DFT (r2SCAN) gives K₂Au (Pnma, No. 62) a formation energy of -0.19 eV per atom.